In2CO (space group R-3m); r²SCAN; density 7.209 g/cm³; mean distance to the nearest neighbour 2.241 Å; lattice constant a 3.477 Å; lattice constant c 34.01 Å; mean distance from the In site to its first shell of neighbours 2.313 Å
monoclinic Ga₅AlP₂Sb₄ (space group C2, no. 5), biaxial ε∥ = -2.4%, (001) plane; PET-MAD-S 1.6 (machine-learned potential); volume 25 Å³/atom
trigonal PbZn₂Se₂Te (space group P3m1, no. 156); HSE06; volume 30 Å³/atom
pyrite-type GeN2 (space group Pa-3), +1% biaxial strain in the (001) plane, other dimensions held; GW (G0W0 from PBEsol); calculated band gap 3.5 eV